{"formula": "amorphous AsS (atomic ratio As:S = 30:70)", "xc": "r2SCAN with HSE06's shift", "remark": "a learned potential made the glass", "RI at 1550 nm": 2.321}
{"formula": "amorphous Sb21Ge7Te72", "xc": "r2SCAN with HSE06's shift", "remark": "a learned potential made the glass", "RI at 1550 nm": 5.051}